Calculated properties

- orthorhombic Sr₄GaTaO₈ [Cmmm]: r2SCAN shifted to the HSE06 gap refractive index along the a axis at 589 nm 1.96, refractive index along the b axis at 589 nm 1.96, c-axis refractive index at 589 nm 1.95